Calculated properties

compound & space group & case & theory & result & lab value \\
\hline
Fe4N & I4/mmm & - & PBEsol & crystallographic density D$_{x}$ 7.90 g/cm3; energy relative to competing phases 44 meV/atom; DOS(E$_{F}$) 1.00 per eV per atom & Fe4N (roaldite, γ', Pm-3m): density = 7.21 g/cm³ \\
MnPt2AsF3 & P-1 & - & r²SCAN+rVV10 & crystallographic density D$_{x}$ 8.77 g/cm3; energy relative to competing phases 70 meV/atom; cohesive energy per atom 4.76 eV/atom; DOS(E$_{F}$) 0.26 per eV per atom & - \\
Rh$_{3}$GaCu$_{2}$O$_{7}$ & P2$_{1}$/m & non-spin-polarized & r²SCAN+U & crystallographic density D$_{x}$ 6.72 g/cm3 & - \\
Cu$_{2}$PtP$_{2}$ & Cmc2$_{1}$ & - & r²SCAN+rVV10 & crystallographic density D$_{x}$ 9.02 g/cm3; energy relative to competing phases 93 meV/atom; cohesive energy per atom 4.68 eV/atom; DOS(E$_{F}$) 0.13 per eV per atom & - \\
Ga$_{2}$MgO$_{2}$ & P$\bar{3}$m1 & - & r2SCAN & crystallographic density D$_{x}$ 4.80 g/cm3; energy relative to competing phases 280 meV/atom; cohesive energy per atom 4.24 eV/atom; DOS(E$_{F}$) 0.12 per eV per atom & - \\
PtNiSi$_{2}$ & P2$_{1}$/m & - & r2SCAN & crystallographic density D$_{x}$ 9.51 g/cm3; energy relative to competing phases -7 meV/atom; cohesive energy per atom 5.51 eV/atom; DOS(E$_{F}$) 0.34 per eV per atom & - \\
TcTi$_{5}$La$_{4}$O$_{18}$ & P$\bar{3}$ & - & HSE06 & crystallographic density D$_{x}$ 5.63 g/cm3; energy relative to competing phases 50 meV/atom & - \\
HfZn$_{2}$O$_{4}$ & Pmn2$_{1}$ & - & r2SCAN & crystallographic density D$_{x}$ 7.31 g/cm3; energy relative to competing phases 33 meV/atom; cohesive energy per atom 5.48 eV/atom & - \\
MoCu$_{5}$O$_{4}$ & P4/mmm & - & r2SCAN & crystallographic density D$_{x}$ 6.25 g/cm3; energy relative to competing phases 299 meV/atom; cohesive energy per atom 4.34 eV/atom; DOS(E$_{F}$) 0.35 per eV per atom & - \\
CrMnBaO$_{6}$ & P2$_{1}$/m & - & r²SCAN+U & crystallographic density D$_{x}$ 4.13 g/cm3; energy relative to competing phases 70 meV/atom & - \\
CoLa & I4$_{1}$/amd & - & r2SCAN & crystallographic density D$_{x}$ 6.65 g/cm3; energy relative to competing phases 114 meV/atom; cohesive energy per atom 4.28 eV/atom; DOS(E$_{F}$) 0.68 per eV per atom & - \\
Pd$_{3}$RuP$_{5}$ & Cc & - & r²SCAN+rVV10 & crystallographic density D$_{x}$ 6.82 g/cm3; energy relative to competing phases 76 meV/atom; cohesive energy per atom 4.69 eV/atom; DOS(E$_{F}$) 0.20 per eV per atom & - \\